Simulation summary

Task: estimate the PBEsol result for D019 Ti3Sn.
Answer: density of states within about 0.2 eV of the Fermi level 1.028 states/eV per atom and melting point 1798 K
Experiment gives it a melting point of 1663 °C, or 1936 K.

Task: estimate the MACE-MPA-0 (machine-learned potential) result for ordered GaAl0.5In0.5NAs (P3m1, #156).
Answer: volume 17.8 Å³/atom

Q: What does PBEsol give for Co2Ni3Si10 (Immm, #71) (+2.4% uniaxial strain along [010], other dimensions held)?
A: The density of states within about 0.4 eV of the Fermi level is 0.184 states/eV per atom and the uniaxial stress, positive in tension is 5.566 GPa.

Task: estimate the PET-MAD-S 1.6 (machine-learned potential) result for HfTa3Si4 (Pm, #6).
Answer: shear modulus (Hill average) 111.2 GPa and Young's modulus (Hill average) 279.0 GPa